Ni4YZn8 (#12), platinum substituting for nickel (Pt_Ni), 1 in 8 / GGA-PBEsol / substitution energy: -0.70 eV